orthorhombic SrCaGa4O8 in Imm2, neutral O monovacancy (V_O) (site 2 of 3), 28-atom cell, from the pure elements | r²SCAN+D3(BJ)-ATM | formation enthalpy 4.02 eV
monoclinic Pb7SSe5Te in Cm, neutral Se monovacancy (V_Se) (site 2 of 5), 42-atom cell, from the pure elements | r²SCAN | formation enthalpy 2.56 eV
SrZnC2N4 in P21/m, neutral Zn vacancy, 32-atom cell, from the pure elements | r²SCAN | formation enthalpy 4.79 eV
monoclinic Sr2HfSnO6 in P2_1/c, neutral Sr monovacancy (V_Sr), 40-atom cell, from the pure elements | optPBE-vdW (remark: doubtful: it includes the strain energy of another functional's geometry) | formation enthalpy 9.25 eV
hexagonal Sc2ZrS3 in P6_3/mmc, neutral native Sc interstitial (Sc_i), 36-atom cell, from the pure elements | HSE (remark: doubtful: it includes the strain energy of another functional's geometry) | formation enthalpy 3.91 eV
tetragonal PdAu12Ag3 in P4/mmm, neutral native Pd interstitial (Pd_i), 32-atom cell, from the pure elements | GGA-PBEsol | formation enthalpy 3.89 eV
monoclinic H2Ti6O13 in C2/m, neutral H monovacancy (V_H), 42-atom cell, from the pure elements | r²SCAN+D3(BJ) (remark: doubtful: it includes the strain energy of another functional's geometry) | formation enthalpy 3.22 eV
monoclinic La4IrPdTe2 in P2/m, neutral La monovacancy (V_La) (next to 1 Ir, 2 Pd and 3 Te), 32-atom cell, from the pure elements | GGA-PBEsol | formation enthalpy 3.37 eV
Ba3Cu2Si4 in C2/m, neutral Si interstitial, 27-atom cell, from the pure elements | HSE (remark: doubtful: it includes the strain energy of another functional's geometry) | formation enthalpy 0.74 eV
tetragonal MgTi2Pd9 in P4/mmm, neutral Pd monovacancy (V_Pd) (site 3 of 4), 48-atom cell, from the pure elements | GGA-PBEsol | formation enthalpy 2.06 eV
monoclinic Mo3Cu4Al4 in Cm, neutral antisite Al on the Mo sublattice (Al_Mo) (site 3 of 3), 33-atom cell, from the pure elements | PET-OMat-S (machine-learned potential) | formation enthalpy -0.62 eV
monoclinic In2Ga5As6Sb in Cm, neutral As monovacancy (V_As) (site 4 of 6), 42-atom cell, from the pure elements | GGA-PBEsol (remark: doubtful) | formation enthalpy 2.83 eV